Simulation summary

WC gives Nb3V3Al2 [I4mm] (remark: doubtful: it includes the strain energy of another functional's geometry) a mixing energy relative to V3Al and Nb3Al in the P4/mmm structure of 54.22 meV atom⁻¹.